Computed values

| Compound | Symmetry | Theory | Remark | Onset of direct absorption at 1 per μm [eV] | Calculated onset above band gap [eV] | Onset of direct absorption at 10 per μm [eV] | Direct absorption at 589 nm [per μm] | Efficiency of an ideal solar cell 0.5 μm thick by direct absorption [%] |
|---|---|---|---|---|---|---|---|---|
| C16H15BrCl3NO2 | P-1, triclinic | r2SCAN+rVV10 shifted to the HSE06 gap | - | 2.91 | 0.05 | 4.47 | 0.00 | 3.8 |
| MgAl2SiN4 | I-42m, tetragonal | r2SCAN shifted to the HSE06 gap | - | 5.37 | 0.89 | 5.86 | 0.00 | 0.0 |
| Tl2GeCl2F4 | C2/m, monoclinic | r2SCAN+rVV10 shifted to the HSE06 gap | - | 5.18 | 0.56 | 5.47 | 0.00 | 0.0 |
| calcium metaphosphate | C2/c, monoclinic | r2SCAN shifted to the HSE06 gap | - | 8.20 | 0.61 | 9.25 | 0.00 | 0.0 |
| potassium stannate | Pnma, orthorhombic | r2SCAN shifted to the HSE06 gap | - | 4.08 | 0.15 | 4.90 | 0.00 | 0.0 |
| CsLaCoO4 | P21/m, monoclinic | r2SCAN+U shifted to the HSE06 gap | - | 3.14 | 0.07 | 3.57 | 0.00 | 3.3 |
| strontium molybdate | Cmcm, orthorhombic | r2SCAN shifted to the HSE06 gap | - | 5.59 | 0.13 | 5.75 | 0.00 | 0.0 |
| TlZn4Sb3O12 | R3, rhombohedral | r2SCAN shifted to the HSE06 gap | - | 3.99 | 0.69 | 3.99 | 0.00 | 0.0 |
| TlInGa2Cl8 | P-3 | r2SCAN+rVV10 shifted to the HSE06 gap | - | 4.62 | 0.02 | 4.77 | 0.00 | 0.0 |
| Li3Lu(BO3)2 | P21/c, monoclinic | r2SCAN shifted to the HSE06 gap | - | 7.27 | 0.68 | 7.96 | 0.00 | 0.0 |
| PtGaTaO6 | P42nm, tetragonal | r2SCAN shifted to the HSE06 gap | - | 3.25 | 0.47 | 4.06 | 0.00 | 2.2 |
| AcAl3(BO3)4 | R32, rhombohedral | r2SCAN shifted to the HSE06 gap | - | 7.84 | 0.61 | 8.57 | 0.00 | 0.0 |
| AgCuF3 | C2/c, monoclinic | r2SCAN shifted to the HSE06 gap | - | 3.86 | 0.00 | 3.87 | 0.00 | 0.1 |
| Ca3Ga2O6 | I4/mmm | r2SCAN shifted to the HSE06 gap | - | 4.18 | 0.88 | 6.02 | 0.00 | 0.0 |
| Cs4NpO5 | I4/m, tetragonal | r2SCAN+rVV10 shifted to the HSE06 gap | - | 4.68 | 1.21 | 5.05 | 0.00 | 0.0 |
| Nd5As2O10Cl | C2/m | r2SCAN shifted to the HSE06 gap | 4f levels left out | 4.58 | 0.11 | 4.93 | 0.00 | 0.0 |